With r2SCAN+rVV10, we obtain for Lu/Ta co-doped tetragonal Hf₀.₅Zr₀.₅O₂ (P42/nmc) with 6.25% Lu and 6.25% Ta on the cation sites (stress-free, Hf₁₄Zr₁₄Lu₂Ta₂O₆₄ SQS supercell, one configuration) an effective coordination number around Ta of 4.9, a d_mean(Ta), bond length of 1.958 Å, an effective coordination number around O of 3.2 and a d_mean(O), bond length of 2.137 Å.

Calculations on Ca-Zr co-doped wurtzite AlN with 8.33% Ca and 8.33% Zr on the cation sites ((0001) growth plane, +1% biaxial strain, disorder represented by a single quasi-random Al₄₀Ca₄Zr₄N₄₈ supercell) with DFT (LDA) (remark: the same calculation in r2SCAN+rVV10 missed its lab check) yield a kt2 (electromechanical coupling) of 15.3 %.